Calculated properties

ZnRh₉Cr₂ (space group P4/mmm, tetragonal) was studied in r2SCAN, where its net magnetic moment μ equals 0.00 μ_B/atom.
Within r2SCAN+U, CrMn₂O₅ (space group P2/c, monoclinic) is found to have a net magnetic moment μ of 1.25 μ_B/atom.